VCr3Rh12 in P4/mmm
functional: r2SCAN
stiffness coefficient c11: 380 GPa
stiffness coefficient c12: 171 GPa
stiffness coefficient c13: 170 GPa
stiffness coefficient c33: 380 GPa
stiffness coefficient c44: 186 GPa
stiffness coefficient c66: 190 GPa

orthorhombic RbCa2Br5 in Immm, #71
functional: HSE06
computed bandgap: 5.08 eV